{"compound": "Ge(110):H (1 H per top Ge)", "system": "etch step (*Ge)(*GeH)2Ge• + CH3Cl(g) → (*Ge)(*GeH)2GeCl + CH3(g) (the dangling bond taking Cl from CH3Cl), 1.36 nm² surface cell", "method": "r²SCAN+rVV10", "r(Ge–Cl) (newly formed bond, product) [angstrom]": 2.21}